DFT results

SnCrMgCl₆ in Cc, No. 9; r²SCAN+U+rVV10; width of the fully spin-polarized energy window below the VBM 1.21 eV; fully spin-polarised energy range at the bottom of the conduction band 1.13 eV
BOS in P1; hybrid DFT (HSE06); calculated direct gap Eg^dir 3.32 eV; calculated band gap with SOC 2.13 eV
Pb₂CaS₃ in Immm, No. 71; r²SCAN+rVV10; dNN(Ca–S) 2.85 Å; dNN(Pb–S) 2.94 Å
FeZnGe4 in I4/mcm; DFT (r2SCAN); Drude plasma frequency 2.65 eV; vF,rms 4.64 ×10⁵ m/s; ρ0λ product 39.1 ×10⁻¹⁶ Ω m²; minimum plasma frequency 1.64 eV; largest principal value of ωp 3.95 eV; product of bulk resistivity and mean free path (ρ0λ) along the optimal axis 20.2 ×10⁻¹⁶ Ω m²
TiCrSe₄ in P2/m, No. 10; r²SCAN+rVV10; orbital-resolved DOS at EF for Cr 3d (eV⁻¹ per Cr atom) 0.44; orbital-resolved DOS at EF for Ti 3d (eV⁻¹ per Ti atom) 0.20; orbital-resolved DOS at EF for Se 4p (eV⁻¹ per Se atom) 0.38
La4CO3 in P2/c; DFT (r2SCAN); orbital-resolved DOS at EF for La 5d (eV⁻¹ per La atom) 0.46; orbital-resolved DOS at EF for La 4f (eV⁻¹ per La atom) 0.089; orbital-resolved DOS at EF for C 2p (eV⁻¹ per C atom) 0.11; orbital-resolved DOS at EF for O 2p (eV⁻¹ per O atom) 0.037
CoAg₃Cl₂F₆ in P1̄, No. 2; r²SCAN+U; dNN(Co–F) 1.81 Å; dNN(Ag–F) 2.12 Å; dNN(Ag–Cl) 2.44 Å
Al₂GaCa₂ in C2/m, No. 12; DFT (r2SCAN); CIELAB lightness L* 80; CIELAB a* (+ red, − green) -2; yellowness (b*) -2; chroma C* 3
PuCeO₅ in C2/c, No. 15; DFT (r2SCAN); formation enthalpy -3.01 eV per atom
cubic potassium antimonide; r²SCAN+rVV10; E(VB) − E(VB−1) 0.00 eV
AlRu₄Zr₂Sc in R3̄m, No. 166; DFT (r2SCAN); incompressibility 187 GPa
Sn4I7Br in P3m1; r²SCAN+rVV10; effective mass of electrons 0.53 m_e